First-principles data

Task: estimate the r2SCAN meta-GGA result for a (101) slab of tetragonal Sn2Rh [I4/mcm].
Answer: vacuum work function 4.44 eV